First-principles data

formula & symmetry & system & method & remark & result \\
\hline
Sn$_{2}$Te$_{3}$ & R-3m, #166 & sheet, number of layers: 1 & PET-OMAD-S (machine-learned potential) & doubtful: it includes the strain energy of another functional's geometry & formation energy -0.18 eV per atom \\
Au & R-3m, #166 & - & HSE06 & - & DOS within ~0.2 eV of E$_{F}$ 0.252 states/eV per atom; Fermi velocity averaged over the Fermi surface 14.93 10⁵ m/s \\
MgLaCu$_{2}$(10-10) surface & P6$_{3}$/mmc, #194 & 7.9 Å thick & PBEsol & - & electron work function 3.11 eV \\
NiAsO4 & I41md & (100) surface, 9.3 Å film & r2SCAN & - & γ$_{surf}$ 0.73 J/m^2 \\
SnSi$_{7}$C$_{8}$ & C2, #5 & germanium atom occupying a carbon lattice site (Ge$_\text{C}$) (site 1 of 4), substitution level 1/24 & AM05 & doubtful: it includes the strain energy of another functional's geometry & substitution energy E$_{sub}$ 3.18 eV \\
ZrSe & Cmcm, #63 & - & HSE06 & - & Debye temperature derived from elastic moduli 405.6 K \\
Pd$_{4}$Cu$_{3}$Sn$_{2}$ & C2/m, #12 & neutral vacancy on the tin sublattice (V$_\text{Sn}$), 36-atom supercell & r2SCAN & - & mean outward NN displacement Δr around the defect -0.082 angstrom; max. displacement of host atoms 0.256 angstrom \\
Zr$_{5}$S$_{2}$(001) surface & C2/c, #15 & 12.7 Å thick & LDA & - & electron work function 3.81 eV \\
CrCdO$_{6}$I(11-20) surface & P312, #149 & 10.2 Å thick & r2SCAN+rVV10 & not the ground state & max. atomic spin moment m$_{s}$ 2.448 μ_B \\
Sr$_{7}$Bi$_{3}$O$_{2}$ & I4/mmm, #139 & lead atom occupying a strontium lattice site (Pb$_\text{Sr}$) (site 3 of 3), substitution level 1/14 & TM & - & DOS within ~0.4 eV of E$_{F}$ 0.295 states/eV per atom \\
Ta$_{19}$VMo$_{12}$ & I4mm, #107 & - & r2SCAN & - & DOS within ~0.4 eV of E$_{F}$ 0.870 states/eV per atom \\
AlNbO$_{4}$ & P2, #3 & - & B3PW91 & - & calculated largest spacing between adjacent energy levels near the Fermi level 5.160 eV; calculated E$_{LUMO}$ − E$_{HOMO}$ 5.160 eV \\
CaCoSb$_{2}$ & - & (101) film, thickness t ≈ 8 Å (ordered-cell indices) & LDA & - & electron work function 4.42 eV \\
Ta4AlSi & I422 & (100) surface, 12.4 Å film & LDA & - & electron work function 3.79 eV \\
Ba$_{7}$F$_{12}$Cl$_{2}$ & P-6, #174 & neutral vacancy on the chlorine sublattice (V$_\text{Cl}$) (15-fold site), 42-atom supercell & PBEsol & - & total spin moment m$_{s}$ of the cell 1 μ_B; max. atomic spin moment m$_{s}$ 0.015 μ_B \\
ScGaAl$_{4}$N$_{6}$ & P3m1, #156 & oxygen atom occupying a nitrogen lattice site (O$_\text{N}$) (site 2 of 6), substitution level 1/24 & r2SCAN & - & calculated largest spacing between adjacent energy levels near the Fermi level 2.864 eV; calculated E$_{LUMO}$ − E$_{HOMO}$ 0.039 eV \\
Ca2VIr3 & P63/mmc & (10-10) surface, 9.5 Å film & vdW-DF-cx & doubtful: it includes the strain energy of another functional's geometry & γ$_{surf}$ 2.07 J/m^2 \\
Hf1 Mg1 Rh4 Zn2 & #123 & neutral antisite hafnium on the rhodium sublattice, 32-atom cell, from the pure elements & vdW-DF3-opt1 & - & E$_{form}$ 1.54 eV \\
In$_{8}$N$_{3}$P$_{2}$As$_{3}$ & Pm, #6 & neutral vacancy on the phosphorus sublattice (V$_\text{P}$) (site 2 of 2), 32-atom supercell & HSE06 & doubtful & total spin moment m$_{s}$ of the cell 0.500 μ_B; max. atomic spin moment m$_{s}$ 0.059 μ_B \\
LaAlSi$_{2}$(11-20) surface & P-3m1, #164 & 8.3 Å thick & HSE06 & - & calculated VBM–CBM gap 0.00 eV \\
ScGaO$_{3}$(001) surface & C2/c, #15 & 10.6 Å thick & HISS & - & calculated direct band gap 5.695 eV \\
Y$_{4}$PdCu$_{2}$Zn & - & (11-20) film, slab thickness ca. 7 Å, Miller indices {110} in the underlying cubic lattice, Ag substitution at the outermost Cu positions & HSE06 & - & DOS within ~0.2 eV of E$_{F}$ 0.661 states/eV per atom \\
Mg$_{3}$RhAg$_{2}$(101) surface & P4/mmm, #123 & 9.1 Å thick & HSE06 & doubtful: it includes the strain energy of another functional's geometry & γ$_{surf}$ 1.27 J/m^2 \\
Ca$_{8}$PtIn$_{2}$ & C2/m, #12 & - & PBEsol & - & DOS within ~0.4 eV of E$_{F}$ 0.754 states/eV per atom; Hill-averaged shear modulus G$_{H}$ 15.21 GPa; polycrystalline Young's modulus (Hill) 38.99 GPa; Poisson's ratio (Voigt–Reuss–Hill average) 0.282; polycrystalline longitudinal elastic wave velocity v$_{l}$ 3.678 km/s; speed of sound (shear waves, polycrystal) 2.027 km/s \\